{"formula": "Cd3ZnCl8", "sg": "R-3m", "xc": "r²SCAN+SOC", "valence-band spin splitting [meV]": 0.00, "valence-band spin-splitting strength αv [eV Å]": 0.00, "CB spin splitting [meV]": 0.00, "spin-splitting parameter α of the conduction band [eV Å]": 0.00}
{"formula": "BaP3NO11", "sg": "P2_1/c", "xc": "r²SCAN+SOC", "valence-band spin splitting [meV]": 0.00, "valence-band spin-splitting strength αv [eV Å]": 0.00, "CB spin splitting [meV]": 0.00, "spin-splitting parameter α of the conduction band [eV Å]": 0.00}
{"formula": "C30H38O6", "sg": "P-1", "xc": "r²SCAN+SOC", "valence-band spin splitting [meV]": 0.00, "valence-band spin-splitting strength αv [eV Å]": 0.00, "CB spin splitting [meV]": 0.00, "spin-splitting parameter α of the conduction band [eV Å]": 0.00}
{"formula": "Si2(CN2)N2", "sg": "Aea2", "xc": "r²SCAN+SOC", "valence-band spin splitting [meV]": 7, "CB spin splitting [meV]": 5}
{"formula": "Sr3(AsO4)2", "sg": "R-3m", "xc": "r²SCAN+SOC", "valence-band spin splitting [meV]": 0.00, "valence-band spin-splitting strength αv [eV Å]": 0.00, "CB spin splitting [meV]": 0.00, "spin-splitting parameter α of the conduction band [eV Å]": 0.00}
{"formula": "AgAlP2O7", "sg": "P2_1/c", "xc": "r²SCAN+SOC", "valence-band spin splitting [meV]": 0.00, "valence-band spin-splitting strength αv [eV Å]": 0.00, "CB spin splitting [meV]": 0.00, "spin-splitting parameter α of the conduction band [eV Å]": 0.00}
{"formula": "Ac2SnCl2", "sg": "P-3m1", "xc": "r²SCAN+SOC", "valence-band spin splitting [meV]": 0.00, "valence-band spin-splitting strength αv [eV Å]": 0.00, "CB spin splitting [meV]": 0.00, "spin-splitting parameter α of the conduction band [eV Å]": 0.00}
{"formula": "TlPbPS4", "sg": "Pnma", "xc": "r²SCAN+SOC", "valence-band spin splitting [meV]": 0.00, "valence-band spin-splitting strength αv [eV Å]": 0.00, "CB spin splitting [meV]": 0.00, "spin-splitting parameter α of the conduction band [eV Å]": 0.00}